{"compound": "Ti2Pt2InSb", "space_group": "I-42d", "system": "under biaxial strain of +2.4% in the (001) plane", "method": "DFT (PBEsol)", "remark": "doubtful", "conduction-band effective mass [m_e]": 0.77}
{"compound": "Zr3NbGa2C2", "space_group": "P-3m1", "system": "P-3m1 ordering, 0% unlike pairs", "method": "DFT (PBEsol)", "calculated VBM–CBM gap [eV]": 0.00}
{"compound": "CsKPdSi2", "space_group": "P-6m2", "method": "vdW-DF-C09", "formation energy per atom [eV/atom]": 0.02}
{"compound": "Mg3In2O6", "space_group": "R3m", "method": "r²SCAN+rVV10", "remark": "doubtful", "hole effective mass (harmonic mean over directions) [m_e]": 2.494}
{"compound": "ZrPt2S2Se4", "space_group": "Cm", "method": "rev-vdW-DF2", "conduction-band effective mass [m_e]": 0.35}
{"compound": "C7H6FN3O4S2", "space_group": "P1", "system": "+1.2% biaxial strain in the (001) plane", "method": "PET-OMAD-S+D3(BJ) (machine-learned potential)", "energy relative to the unstrained structure [meV per atom]": 0.273, "mean biaxial stress (tension positive) [GPa]": 0.303}
{"compound": "UPS", "space_group": "I4/mmm", "method": "MACE-MPA-0 (machine-learned potential)", "lowest optical phonon frequency at Γ (imaginary shown as negative) [cm-1]": 80.21}
{"compound": "CuCo2Ni", "space_group": "I-4m2", "method": "DFT (PBEsol)", "density of states within about 0.2 eV of the Fermi energy [states/eV per atom]": 1.132, "⟨v_F⟩ [10⁵ m/s]": 2.494, "spin polarization near the Fermi level [%]": -71.24, "maximum site-projected spin moment [Bohr magnetons]": 1.655, "magneto-crystalline anisotropy energy per atom (positive values indicate an easy axis) [meV per atom]": -0.015, "MCA energy density (+ easy axis, − easy plane) [MJ/m³]": -0.224}